DFT results

| crystal | space group | system | functional | remark | result | expt. |
|---|---|---|---|---|---|---|
| Ba2PtSn | Cmcm | - | r2SCAN | - | average volume per atom 33.9 Å3/atom | - |
| CrHf3N5 | C2/m | - | r2SCAN | - | average volume per atom 11.2 Å3/atom | - |
| Cl2F4K2Re | P21 | - | r2SCAN | - | total magnetic moment per atom 0.00 μB/atom | - |
| GeMn3Si2Ti3 | P-62m | - | PBEsol | - | average volume per atom 12.9 Å3/atom | - |
| RuO3 | R-3c | - | r2SCAN | - | shear modulus of elasticity 93 GPa; Young's modulus 206 GPa | - |
| Tb2Cu3Cr3Te6 (terbium copper chromium telluride) | P-3m1 | - | r2SCAN | - | bulk modulus 53 GPa | - |
| Cu3GaO6 (copper gallium oxide) | Pc | - | r2SCAN | - | formation enthalpy -0.93 eV/atom | - |
| K2Mo2O7 (potassium molybdenum oxide) | C2/c | (100) slab | r2SCAN | - | ionization energy 7.61 eV | - |
| Cu5(BO3)Se | R32 | - | r2SCAN+rVV10 | the magnetic order is undecided | total magnetic moment per atom 0.12 μB/atom | - |
| Ti12Mn12N5 (titanium manganese nitride) | F-43m | - | r2SCAN | the magnetic order is undecided | maximum on-site magnetic moment 2.98 μ_B; spontaneous magnetization 0.24 T; abs((N_↑ − N_↓)/(N_↑ + N_↓)) at E_F 25 % | - |
| AlMgScSe5Zn | R3m | - | optB86b-vdW | - | total magnetic moment per atom 0.00 μB/atom | - |
| intermetallic Ni4Pd5 | I4/mmm | - | r2SCAN | - | average volume per atom 13.2 Å3/atom | - |
| SrMgFe2 | P4/nmm | - | r2SCAN | - | mass density 3.84 g/cc; ΔE vs. competing phases 64 meV/atom; cohesive energy 3.19 eV/atom; total DOS at the Fermi energy 0.80 per eV per atom | - |
| NbO2F | Cc | - | r2SCAN | - | mass density 3.47 g/cc; cohesive energy 6.21 eV/atom | NbO2F (cubic, Pm-3m): density 4 g/cm³ (298 K) |
| F6OSiTi | P-1 | - | r2SCAN+rVV10 | - | formation enthalpy -3.47 eV/atom | - |
| RuReO4 (ruthenium rhenium oxide) | P21 | - | r2SCAN | - | bulk modulus 260 GPa | - |
| Na3Fe2IrAs3 (sodium iron iridium arsenide) | Pmmn | - | r2SCAN | - | average volume per atom 18.6 Å3/atom | - |
| Mg3CoFeS5 (magnesium cobalt iron sulfide) | P1 | - | r2SCAN | - | bulk modulus 65 GPa | - |
| LiNiRuO4 (lithium nickel ruthenium oxide) | Imma | - | r2SCAN+U | - | shear modulus of elasticity 55 GPa; Young's modulus 141 GPa | - |
| B4BeC4Mg | Cm | - | a learned potential, on a structure that the potential relaxed and DFT didn't | - | volume of the MLFF-optimized structure without DFT optimization 8.57 Å3/atom; E_f (MLIP energy and geometry, not DFT-relaxed) -0.174 eV/atom; ML-potential decomposition energy (negative if stable, structure relaxed by the potential and not by DFT) 35 meV/atom | - |
| In2Mo3N6 | P63/mcm | no spin | r2SCAN | - | theoretical band gap E_g 0.00 eV | - |
| Ti6N (titanium nitride) | P-31c | - | r2SCAN | - | formation enthalpy -0.61 eV/atom | - |
| Bi2Mn2O3Se2 | I4/mmm | - | r2SCAN | - | formation enthalpy -1.20 eV/atom | - |
| intermetallic ScNb3Mn4Be4 | P-4m2 | - | r2SCAN | - | formation enthalpy -0.09 eV/atom | - |
| rocksalt FeH | - | - | r2SCAN | - | total magnetic moment per atom 1.27 μB/atom | FeH (ε' (double hcp), P63/mmc): saturation moment per atom 1.1 μB (0 K, approximate, x about 1) |
| HfMo4C5 | I4/m | - | r2SCAN | - | total magnetic moment per atom 0.00 μB/atom | - |
| BBeH2O5Y | P21 | - | r2SCAN+rVV10 | - | shear modulus of elasticity 85 GPa; Young's modulus 214 GPa | - |
| Ag6Au2Te3S | Imm2 | - | HSE06 | - | theoretical minimum vertical gap between the valence and conduction bands 0.94 eV | - |
| FeNbTe2 (iron niobium telluride) | Pmna | (010) slab | PBEsol | - | vacuum work function 4.38 eV | - |
| Li2V(PO4)F2 | Pnma | - | HSE06 | - | theoretical band gap E_g 3.42 eV | - |
| GaHfN (gallium hafnium nitride) | I4/mmm | - | r2SCAN | - | formation enthalpy -1.02 eV/atom | - |
| Ti6CrFe5N2 (titanium chromium iron nitride) | P4mm | - | r2SCAN | - | average volume per atom 12.4 Å3/atom | - |